First-principles data

* gaseous BCl3(NHMe2)⁺, doublet, in loosely held pieces, cation of: trichloro(dimethylamine)boron: ωB97X-D3(BJ) smallest B–Cl separation 1.708 angstrom, B–N distance 3.836 angstrom
* gaseous BCl2(dmp)⁺, doublet, cation of: dichloro(3-dimethylaminopropyl)borane: ωB97X-D3(BJ) length of the shortest bond between central B and ligand Cl 1.745 angstrom, maximum B–Cl distance (central atom to ligand) 1.756 angstrom, center–ligand internuclear distance R(B–C) 2.127 angstrom, B–N distance 1.581 angstrom, minimum C-B-Cl angle 100 °, largest C–B–Cl bond angle 105 °
* gaseous [BCl2(OH)]2: PBE0-D3(BJ) shortest B-Cl distance, centre to ligand 1.747 angstrom, longest boron-chlorine distance from centre to ligand 1.781 angstrom, shortest B-O distance, centre to ligand 1.328 angstrom, longest boron-oxygen distance from centre to ligand 1.349 angstrom, central B atomic charge from intrinsic atomic orbitals 0.37 e, q_Bader(B), central atom 2.19 e
* gaseous BCl3(NH3)⁺, doublet, cation of: amminetrichloroboron: ωB97X-D3(BJ) length of the shortest bond between central B and ligand Cl 1.746 angstrom, maximum B–Cl distance (central atom to ligand) 1.871 angstrom, B–N distance 1.585 angstrom, smallest ∠(Cl–B–Cl) 85 °, θ_max(Cl–B–Cl) 119 °, minimum Cl-B-N angle 110 °
* gaseous BCl2(OSiMe3), name: dichloro(trimethylsiloxy)borane: ωB97X-D3(BJ) length of the shortest bond between central B and ligand Cl 1.761 angstrom, maximum B–Cl distance (central atom to ligand) 1.774 angstrom, B–O distance 1.324 angstrom, Cl–B–Cl valence angle 117 °, minimum Cl-B-O angle 120 °, largest Cl–B–O bond angle 122 °